Simulation summary

With r2SCAN+rVV10, we obtain for the reaction O-Hf(OiPr)3* → O-Hf(OH)(OiPr)2* + MeCH=CH2 (alkene elimination; following O-H* + Hf(OiPr)4 → O-Hf(OiPr)3* + iPrOH; the grafted Hf is bonded to one O and one OH of the surface) on α-cristobalite SiO2(101) with 4.9 single silanols per nm² (1.63 nm² cell) a ZPE correction to the activation barrier of -0.16 eV and a zero-point contribution to the reaction energy, products at infinite separation of -0.13 eV.